Calculated properties

Cu2SiSe3 (Cmc21)
functional: r²SCAN
ε_inf: 9.65
ionic dielectric constant ε_ion: 1.75
refractive index (RI): 3.11
birefringence Δn: 0.214
sub-bandgap reflectance: 0.263
electronic polarizability αe: 22.0 Å³ per formula unit

BaCu2CrS4 (I222)
functional: r2SCAN and HSE06
remark: has imaginary modes
ε_inf: 6.77
refractive index (RI): 2.60
birefringence Δn: 0.274
sub-bandgap reflectance: 0.198
electronic polarizability αe: 28.4 Å³ per formula unit
highest polar LO phonon frequency: 426 cm⁻¹

ZnCrTi(PO4)3 (R3c)
functional: HSE
ε_inf: 3.24
refractive index (RI): 1.80
birefringence Δn: 0.019
sub-bandgap reflectance: 0.082
electronic polarizability αe: 21.9 Å³ per formula unit

Sr2NiTeO6 (I4/m)
functional: HSE
ε_inf: 3.80
refractive index (RI): 1.95
birefringence Δn: 0.016
sub-bandgap reflectance: 0.104
electronic polarizability αe: 14.3 Å³ per formula unit

BaNbSbO6 (P-31c)
functional: r²SCAN
ε_inf: 3.68
ionic dielectric constant ε_ion: 10.7
refractive index (RI): 1.92
birefringence Δn: 0.249
sub-bandgap reflectance: 0.099
electronic polarizability αe: 16.0 Å³ per formula unit

NbP2S8 (P-4n2)
functional: HSE
ε_inf: 4.64
refractive index (RI): 2.15
birefringence Δn: 0.340
sub-bandgap reflectance: 0.134
electronic polarizability αe: 36.6 Å³ per formula unit

Ca2GeSe3 (Immm)
functional: r2SCAN and r2SCAN+rVV10
remark: has imaginary modes
ε_inf: 9.30
refractive index (RI): 3.05
birefringence Δn: 0.824
sub-bandgap reflectance: 0.256
electronic polarizability αe: 26.0 Å³ per formula unit
highest polar LO phonon frequency: 256 cm⁻¹

Pr3Mn2Sb3O14 (R-3m)
functional: r2SCAN+U and HSE06
remark: has imaginary modes
ε_inf: 3.96
refractive index (RI): 1.99
birefringence Δn: 0.004
sub-bandgap reflectance: 0.110
electronic polarizability αe: 34.5 Å³ per formula unit
highest polar LO phonon frequency: 729 cm⁻¹